| Formula | Functional | Remark | p-type barrier height [eV] |
|---|---|---|---|
| Zr3In on amorphous HfO2 | r²SCAN with HSE06 band edges | a learned potential made the glass; doubtful | 4.381 |
| crystalline Au3Ru on top of a-Al2O3, with 2 O/nm² at the interface | r²SCAN with HSE06 band edges | a learned potential made the glass; doubtful | 2.847 |